DFT results

Compound & Symmetry & Case & Method & Remark & Result \\
\hline
half-monolayer (2×1) phase of O in triply coordinated sites on Mo(110) & - & C atom (in C4H10O3P; bonded to 3 H and C) of reacted BuPO3H2 (split into C4H10O3P (on Mo) and H (on O)), surface coverage 0.55 nm⁻² & RPBE ΔSCF on r2SCAN+rVV10 geometries & not checked against measurements; other products may be lower; the hole is probably overscreened in this small cell & core-level C 1s binding-energy shift (relative to C bonded to 3 H and C in gaseous BuPO3H2, after adding the adsorbate-free surface's work function) -0.46 eV \\
a-SiO₂ functionalized with OH at 4.1 groups/nm² & - & C atom (in C2H7O2Si; bonded to 3 H and O) of the adsorbed product of the step O-SiMe(OMe)2* + H2O → O-SiMe(OH)(OMe)* + MeOH (earlier: SiMe(OMe)3 binds at O-H and loses OMe as MeOH), surface coverage 0.69 nm⁻² & HSE06 ΔSCF on r2SCAN+rVV10 geometries & not checked against measurements; one small patch, and a learned potential made the glass; the surface is metastable, as it has a lower form; the product may have lower forms & core-level C 1s binding-energy shift (relative to C bonded to 3 H and O in gaseous SiMe(OMe)3) 0.05 eV \\
Pd(111) (clean surface) & - & C atom (in CO; bonded to O, and to 3 Pd of the surface) of the adsorbed product of the step CoCp(CO)2 → Co(C5H5)(CO)* + CO*, surface coverage 0.95 nm⁻² & PBEsol ΔSCF on r2SCAN+rVV10 geometries & not checked against measurements; may be in another magnetic state; the product may have lower forms & C 1s CLS (ref. C bonded to O and Co in gaseous Co(C5H5)(CO)2, work function of the adsorbate-free surface added) -1.74 eV \\
hydroxylated monoclinic HfO₂(1̄11) surface (2.3 terminal OH/nm², 2.3 bridging OH/nm²) & - & C atom (in C5H5Hf; bonded to H, 2 C and Hf; one of 5 alike) of the adsorbed product of the step O-H* + (O)2Hf(C5H5)(NMe2)* → (O)3Hf(C5H5)* + HNMe2 (earlier: HfCp(NMe2)3 binds at O-H and loses NMe2 as HNMe2, then the grafted group loses NMe2 as HNMe2 to another O-H), surface coverage 0.76 nm⁻² & r2SCAN ΔSCF on r2SCAN+rVV10 geometries & not checked against measurements; the product may have lower forms & ΔEB(C 1s) vs. C bonded to H, 2 C and Hf in HfCp(NMe2)3(g) 0.16 eV \\
OH/NH-terminated β-Si₃N₄(0001) with 6.0 OH nm⁻² and 6.0 NH nm⁻² & - & C atom (bonded to H, O and 2 C) of intact adsorbed AlMe2(OiPr), surface coverage 0.67 nm⁻² & r2SCAN ΔSCF on r2SCAN+rVV10 geometries & not checked against measurements; the surface is metastable, as it has a lower form & shift in carbon 1s binding energy from that of carbon bonded to H, O and 2 C in an isolated AlMe2(OiPr) molecule -0.18 eV; initial-state part of the C 1s shift (relative to C bonded to H, O and 2 C in gaseous AlMe2(OiPr)) 0.71 eV; screening contribution to the C 1s CLS vs. C bonded to H, O and 2 C in gas-phase Me2AlOiPr -0.89 eV \\
bare AlN(101̄0) surface & - & C atom (in C2H5Zn; bonded to 3 H and C) of the adsorbed product of the step ZnEt2 → ZnEt* + Et*, surface coverage 1.08 nm⁻² & HSE06 ΔSCF on r2SCAN+rVV10 geometries & not checked against measurements; the product may have lower forms & C 1s CLS referenced to C bonded to 3 H and C in the free ZnEt2 molecule -0.27 eV \\
hydroxylated monoclinic ZrO₂(1̄11) surface (4.5 bridging OH/nm²) & - & C atom (in C9H17N2O3Zr; bonded to 2 H, N and O) of the adsorbed product of the step O-Zr(C5H5)(NMe2)2* + O3 → O-Zr(C5H5)(NMe2)(NMeCH2-OOOH)* (earlier: ZrCp(NMe2)3 binds at O-H and loses NMe2 as HNMe2), surface coverage 0.75 nm⁻² & HSE06 ΔSCF on r2SCAN+rVV10 geometries & not checked against measurements; the product may have lower forms & C 1s core-level shift (CLS) referenced to C with 3 H and one N as bonded neighbors in an isolated ZrCp(NMe2)3 molecule 0.87 eV \\
W(110) (clean surface) & - & C atom (bonded to 3 H and N; one of 9 alike) of intact adsorbed Ta(NMe2)5, surface coverage 0.88 nm⁻² & r2SCAN ΔSCF on r2SCAN+rVV10 geometries & not checked against measurements; partly dissociated, with a bond stretched by over 18%; at best metastable, as a reacted form is lower & C 1s binding energy plus the adsorbate-free surface's work function, minus the 1s binding energy of C bonded to 3 H and N in gas-phase Ta(NMe2)5 -0.53 eV; initial-state part of the C 1s shift (relative to C bonded to 3 H and N in gaseous Ta(NMe2)5, after adding the adsorbate-free surface's work function) 1.88 eV; final-state (screening) part of the C 1s shift (relative to C bonded to 3 H and N in gaseous Ta(NMe2)5, after adding the adsorbate-free surface's work function) -2.41 eV \\
4H-SiC & P63mc & As on Si's site next to Si on C's site, 4H polytype, charge -1, on the C site with 4 Si at 1.88 to 1.90 Å and the Si site with 4 C at 1.88 to 1.89 Å, atom: C with 3 Si at 1.83 to 1.87 Å and 1 As at 2.06 Å, 2.1 Å from the defect & r2SCAN ΔSCF & such values missed their lab check & C 1s core-level shift relative to the same site in the perfect crystal -1.14 eV; C 1s core-level binding energy shift relative to the average over C sites in the perfect crystal -1.11 eV; initial-state C 1s binding-energy shift with respect to the corresponding site in the pristine crystal -0.62 eV; screening contribution to the C 1s binding-energy shift with respect to the corresponding site in the pristine crystal -0.52 eV \\
hydroxylated α-Al₂O₃ (0001) facet with bridge-bonded OH at a surface concentration of 15.3/nm² & - & C atom (in CH3AlClO3; bonded to 2 H, O and Al) of the adsorbed product of the step O-AlMeCl* + O3 → O-AlCl(CH2-OOOH)* (earlier: AlMe2Cl monomer binds at O-H and loses Me as CH4), surface coverage 0.73 nm⁻² & PBEsol ΔSCF on r2SCAN+rVV10 geometries & not checked against measurements; the product may have lower forms & C 1s core-level shift with respect to C bound to 3 H and Al in gaseous dimethylaluminum chloride -1.00 eV \\
hydroxylated wurtzite-phase ZnO(101̄0) carrying 3.0 terminal and 3.0 bridging OH with 3.0 co-adsorbed H₂O per nm² & - & C atom (in C9H24HfN3; bonded to 3 H and N; 2.5 Å above the adsorbate-free surface's top heavy atom) of the adsorbed product of the step O-H* + Hf(NEtMe)4 → O-Hf(NEtMe)3* + HNEtMe, surface coverage 0.75 nm⁻² & PBEsol ΔSCF on r2SCAN+rVV10 geometries & not checked against measurements; the product may have lower forms & C 1s binding-energy shift relative to gas-phase Hf(NEtMe)4 (C bonded to 3 H and N), averaged over 4 atoms of this kind -0.66 eV \\
Si(100)-2×1 surface saturated with H–Si–Si–OH dimers, all oriented the same way within a row & - & C atom (in a molecule with no bond to the surface; bonded to 3 H and C) of intact adsorbed SiMe3(OEt), surface coverage 0.85 nm⁻² & r2SCAN ΔSCF on r2SCAN+rVV10 geometries & not checked against measurements; the surface is metastable, as it has a lower form & core-level C 1s binding-energy shift (relative to C bonded to 3 H and C in gaseous SiMe3(OEt)) -0.26 eV; initial-state part of the C 1s shift (relative to C bonded to 3 H and C in gaseous SiMe3(OEt)) 0.93 eV; final-state (screening) part of the C 1s shift (relative to C bonded to 3 H and C in gaseous SiMe3(OEt)) -1.19 eV \\
Ru(0001) (clean surface) & - & C atom (bonded to 2 H, N and C) of intact adsorbed HNEtMe, surface coverage 0.99 nm⁻² & PBEsol ΔSCF on r2SCAN+rVV10 geometries & not checked against measurements & core-level C 1s binding-energy shift (relative to C bonded to 2 H, N and C in gaseous HNEtMe, after adding the adsorbate-free surface's work function) -0.54 eV \\
SiO₂ on 4H-SiC(0001) and (000-1) & - & C atom (bonded to 1 F at 1.42 Å and 3 Si at 1.87 to 1.89 Å; bonded to the added F; 0.9 Å into the 4H-SiC from the interface at the C face (000-1) of 4H-SiC) at a C dangling bond (backed by three Si) with added F (charge 0; 0.2 Å into the 4H-SiC from the interface at the C face (000-1) of 4H-SiC) in a stack & r2SCAN ΔSCF on HSE06 geometries & atoms' shifts narrowly missed their lab check; one small model of the interface & C 1s core-level shift (CLS) referenced to the same atom in the defect-free cell 1.93 eV \\
Si0.5Ge0.5(100), with OH on each dimer's Si and H on its Ge, on alternate sides of the row & - & C atom (in C5H13AlO; bonded to 3 H and Al; one of 2 alike) of reacted AlMe2(OiPr) (turned into C5H14AlO2 (with OH from the slab, on Si)), coverage 0.82 per nm² & HSE06 ΔSCF on r2SCAN+rVV10 geometries & not checked against measurements; one random arrangement of the alloy; other products may be lower & ΔBE(C 1s) vs. C bonded to 3 H and Al in AlMe2(OiPr)(g) -1.77 eV \\
bare bixbyite Y2O3(111) & - & C atom (in CHO2; bonded to H and 2 O) of reacted HCOOH (split into CHO2 (on Y) and H (on O)), coverage 0.52 per nm² & r2SCAN ΔSCF on r2SCAN+rVV10 geometries & not checked against measurements; other products may be lower; less sure, as electrons probably drifted into a level that the hole pulls down & C 1s BE relative to that of C coordinated to H and 2 O in HCOOH vapor -2.16 eV; final-state relaxation contribution to the C 1s core-level binding-energy shift vs. gaseous HCOOH (C bonded to H and 2 O) -2.10 eV \\
bare Rh(111) & - & C atom (bonded to H, C and Co, and to 2 Rh of the surface) of intact adsorbed dicobalt hexacarbonyl tert-butylacetylene, coverage 1.01 per nm² & r2SCAN ΔSCF on r2SCAN+rVV10 geometries & not checked against measurements; partly dissociated, with a bond stretched by over 18%; at best metastable, as a reacted form is lower & core-level C 1s binding-energy shift (relative to C bonded to H, C and 2 Co in gaseous CCTBA, after adding the adsorbate-free surface's work function) -1.07 eV; initial-state part of the C 1s shift (relative to C bonded to H, C and 2 Co in gaseous CCTBA, after adding the adsorbate-free surface's work function) 1.23 eV; final-state (screening) part of the C 1s shift (relative to C bonded to H, C and 2 Co in gaseous CCTBA, after adding the adsorbate-free surface's work function) -2.30 eV \\
bare Ir(111) & - & C atom (in C7H9; bonded to 3 H and C) of the adsorbed product of the step Ru(EtCp)2 → Ru(EtCp)* + EtCp*, coverage 0.98 per nm² & PBEsol ΔSCF on r2SCAN+rVV10 geometries & not checked against measurements; the product may have lower forms & core-level C 1s binding-energy shift (relative to C bonded to 3 H and C in gaseous Ru(EtCp)2, after adding the adsorbate-free surface's work function) -0.28 eV \\
Cu(100) (clean surface) & - & C atom (in C6H16NSi; bonded to H, N and 2 C; one of 2 alike) of reacted SiH3(NiPr2) (split into C6H16NSi (on Cu) and H (on Cu)), surface coverage 0.99 nm⁻² & PBEsol ΔSCF on r2SCAN+rVV10 geometries & not checked against measurements; other products may be lower; the hole is probably overscreened in this small cell & core-level C 1s binding-energy shift (relative to C bonded to H, N and 2 C in gaseous SiH3(NiPr2), after adding the adsorbate-free surface's work function) -1.18 eV \\